amorphous HfO₂ surface bearing 6.7 OH groups per nm², reaction O-H* + Hf(NMe2)4 → O-Hf(NMe2)3* + HNMe2 (Hf(NMe2)4 = tetrakis(dimethylamido)hafnium) at a full inhibitor layer of benzotriazole (bound by benzotriazole + OH* → C6H4N3* + H2O; 4.2 per nm²), surface cell area 1.19 nm²
functional: rev-vdW-DF2//r²SCAN+rVV10
remark: not checked against measurements; a surface atom is drawn up, over an unknown barrier; one patch of a glass that a learned potential made
reaction energy (from the separated reactants to the adsorbed products): 1.39 eV
reaction energy (from the separated reactants to the separated products): 1.39 eV